Simulation summary

r²SCAN run on normal spinel Mg2TiO4 in Fd-3m, neutral O vacancy finished: change of the net moment by a vacancy = 0.00 μB
r²SCAN+rVV10 run on TlY2Cl7 in P2_1/c, monoclinic, neutral Cl monovacancy finished: change of the net moment by a vacancy = 1 μB
r²SCAN run on SrMg3Hf4O12 in R3, neutral O vacancy finished: change of the net moment by a vacancy = 0.00 μB
r²SCAN run on Sr2Sc2O5 in Ima2, orthorhombic, neutral O monovacancy finished: change of the net moment by a vacancy = 0.00 μB
r²SCAN run on half-Heusler HfNiPb, neutral Ni monovacancy finished: change of the net moment by a vacancy = 0.00 μB
r²SCAN run on SbB4As3O16 in P-4, neutral O vacancy finished: change of the net moment by a vacancy = 0.00 μB
GGA-PBEsol run on LaMoN3 in R3c, rhombohedral, neutral N monovacancy finished: change of the net moment by a vacancy = 0.00 μB
HSE06 run on Ta2Te2O11 in C2/c, monoclinic, neutral O monovacancy finished: change of the net moment by a vacancy = 0.00 μB
r²SCAN+rVV10 run on K7Ga9S16 in P1, triclinic, neutral Ga monovacancy finished: change of the net moment by a vacancy = 1 μB
r²SCAN run on NaSr4SiS4 in P-42_1m, tetragonal, neutral S monovacancy finished: change of the net moment by a vacancy = 0.00 μB
r²SCAN run on perovskite PrGaO3, neutral O monovacancy (remark: 4f moments left out) finished: change of the net moment by a vacancy = 0.00 μB
HSE06 run on CaAs2O6 in P-31m, trigonal, neutral O monovacancy finished: change of the net moment by a vacancy = 0.00 μB
r²SCAN run on Ca16Si3BiSbTe7 in P1, triclinic, neutral Te monovacancy finished: change of the net moment by a vacancy = 0.00 μB
r²SCAN+U run on NiTa2O6 in Pbcn, orthorhombic, neutral O monovacancy finished: change of the net moment by a vacancy = 0.64 μB
r²SCAN run on Al38VN39 in Cm, monoclinic, neutral N monovacancy finished: change of the net moment by a vacancy = 1 μB
r²SCAN run on Na2Ru2O7 in Ima2, orthorhombic, neutral O monovacancy finished: change of the net moment by a vacancy = 0.86 μB
r²SCAN run on ZnB4N4 in P-3m1, trigonal, neutral N monovacancy finished: change of the net moment by a vacancy = 0.00 μB
r²SCAN run on SrLaScZrO6 in Pc, monoclinic, neutral O monovacancy finished: change of the net moment by a vacancy = 0.00 μB
r²SCAN run on Li3MgTaO5 in P-1, triclinic, neutral Ta monovacancy finished: change of the net moment by a vacancy = 1 μB
HSE06 run on α-AgAlO2, neutral O monovacancy finished: change of the net moment by a vacancy = 0.00 μB
r²SCAN+rVV10 run on Li2BiSbSe4 in R-3m, rhombohedral, neutral Sb monovacancy finished: change of the net moment by a vacancy = 0.00 μB
r²SCAN+rVV10 run on In2AlN3 in Cmc2_1, orthorhombic, neutral N monovacancy finished: change of the net moment by a vacancy = 0.00 μB
r²SCAN+U run on Ni19FeO20 in P-1, neutral Ni vacancy finished: change of the net moment by a vacancy = 2 μB
r²SCAN run on Ga2Al4O9 in C2/m, monoclinic, neutral O monovacancy finished: change of the net moment by a vacancy = 0.00 μB
r²SCAN run on Ta4PtZn2 in P6_222, hexagonal, neutral Zn monovacancy finished: change of the net moment by a vacancy = 0.00 μB
r²SCAN run on AlBO3 in C2/c, monoclinic, neutral Al monovacancy finished: change of the net moment by a vacancy = 2.76 μB
r²SCAN+rVV10 run on BaSb2Te4 in C2/m, monoclinic, neutral Sb monovacancy finished: change of the net moment by a vacancy = 1 μB
r²SCAN+rVV10 run on NaPb2BiSe2S2 in R-3m, rhombohedral, neutral Pb monovacancy finished: change of the net moment by a vacancy = 0.00 μB
r²SCAN run on TiVGaC in P6_3mc, hexagonal, neutral C monovacancy finished: change of the net moment by a vacancy = 2.91 μB
r²SCAN run on ErHfN2 in P6_3/mmc, hexagonal, neutral N monovacancy (remark: 4f moments left out) finished: change of the net moment by a vacancy = -2.39 μB
r²SCAN run on NiPd4 in I4/mmm, tetragonal, neutral Ni monovacancy finished: change of the net moment by a vacancy = -0.75 μB
r²SCAN run on Rb5AgP2 in R-3m, neutral Ag vacancy finished: change of the net moment by a vacancy = 1 μB